Computed values

[DD-PBE0 on HSE06 geometries] rutile GeO2, N_O–N_O complex, spin-1/2 center with charge -1 and roughly C1 symmetry: net spin on all the Ge atoms = -0.02 electrons, net spin on all the N atoms = 0.93 electrons, net spin on all the O atoms = 0.09 electrons
[PBEsol on HSE06 geometries] 4H-SiC in P63mc, F_i–S_C complex, 4H polytype, charge 0, spin 1/2, on the hexagonal site of C, about Cs symmetry, nucleus: Si with 4 C at 1.88 to 1.89 Å, 2.73 Å from the atom with the most spin (remark: probably depends on the cell's size; a mean over unlike nuclei or directions; the isotropic part lacks core polarization): isotropic ²⁹Si hyperfine coupling a = 1.16 MHz, axial ²⁹Si hyperfine coupling b (A∥ = a + 2b) = -1.86 MHz
[ωB97M-V//ωB97X-D3(BJ)] gas-phase ion-pair formation e⁻ + Hf(NHMe)(NMe2)3 → Hf(NMe2)3⁺ + NHMe⁻ + e⁻ (remark: not checked against measurements): thermochemical threshold energy at 0 K = 9.21 eV
[RPBE//rev-vdW-DF2] SiH3Cl adsorbed on Ru/Si-terminated CsCl-type RuSi(110) precovered with 3.1 PF3 per nm², 0.97 nm² cell (remark: the same calculation in rev-vdW-DF2 missed its lab check on clean surfaces; it may split as it lands): adsorption energy (negative if bound) = -0.30 eV
[HSE06-D3(BJ)//r2SCAN+rVV10] anatase TiO2(001) with a terminal hydroxyl coverage of 4.7 OH/nm², reaction OH* + H2S → SH* + H2O (surface group's replacement), 1.28 nm² supercell (remark: not checked against measurements): activation barrier (from the adsorbed state) = 0.88 eV, transition-state energy (relative to the separated reactants) = 0.37 eV, reverse barrier (from the adsorbed products) = 0.33 eV, overall barrier (largest rise from any state to a later one, desorption included) = 1.02 eV
[ωB97M-V/C-PCM//B3LYP-D4] aqueous cleavage of the Si-O bond of Si(SiH3)3-OH (a cluster model of silicon) by water (helped by H3PO4), with 3 extra water molecules treated explicitly, 1 mol L⁻¹ etchant, direct pathway involving no adduct (remark: this method missed its lab check; the change with temperature is unreliable): log10 of the Eyring rate per bond in s⁻¹ (80 °C, 1 mol/L of etchant) = -0.7, log10 of the Eyring rate per bond in s⁻¹ (160 °C, 1 mol/L of etchant) = -0.1
[HSE06] interstitial Si atom in the vicinity of the SiO2/Si3N4 interface, interface 1, 2.4 Å into a-Si3N4, bonds to 2 N + 1 O + 1 Si (q = +2) and to 2 N + 1 Si (q = -2) (remark: one site in one model): net spin moment (charge state +2) = 0.00 μB, length of the Si atom's shortest bond, to N (charge state +2) = 1.647 Å, intrinsic atomic orbital (IAO) charge of the Si atom (charge state +2) = 1.24 e
[r2SCAN+rVV10] bilayer of GaSe-type GaInS2 (S-Ga-In-S from the bottom) on SnSe2 in AbC BccB stacking, stacking order: bottom → top, anions: uppercase, in-plane lattices: strained to match (remark: not checked against measurements): computed band gap = 1.02 eV
[RPBE//rev-vdW-DF2] surface reaction (CH3)2NNH2(ads) → N(CH3)2(ads) + NH2(ads) on CH3-covered Ru(0001) (5.9 CH3 per nm²), supercell area of 1.02 nm²: energy of the transition state less that on the clean surface, both relative to the gas = 1.23 eV
[LDA] Cd-doped wurtzite ZnS with Cd on 4.17% of cation sites, zero stress, one Zn46Cd2S48 special quasirandom structure (SQS), single-domain (remark: not checked against measurements): elastic constant C11 = 135 GPa, elastic constant C12 = 65 GPa, elastic constant C13 = 51 GPa, elastic constant C33 = 161 GPa, elastic constant C44 = 30 GPa
[LAK with a full core hole on r2SCAN geometries] a-In2O3, mean spectrum of 8 random O atoms, non-defective cell, melt-quench realization 7, spectrum broadened by 1 eV, photon energies calibrated using the experimental ZnO peak (remark: not checked against measurements; a learned potential made the glass): peak cross-section of the O K-edge absorption (1st of 2 peaks) = 0.99 Mb, peak cross-section of the O K-edge absorption (2nd of 2 peaks) = 0.69 Mb
[RPBE on r2SCAN+rVV10 geometries] shorted Hf0.5Zr0.5O2-based FeCAP (Pca21 phase, (111) orientation) with Pt(111) electrodes, 6 cation planes thick, ordered alloy, fcc Pt strained to fit the film, abrupt single-domain model, polarization counted from cubic fluorite, with La in place of all the outermost cations and 1/2 O removed for each outermost cation at its top interface, polarized toward the top interface (remark: the same calculation in HSE06 missed its lab check; an electrode reconstructed): electron barrier (interface that the polarization points away from) = 2.19 eV, electron barrier (interface that the polarization points toward) = 2.72 eV, hole barrier (interface that the polarization points away from) = 1.90 eV, hole barrier (interface that the polarization points toward) = 1.37 eV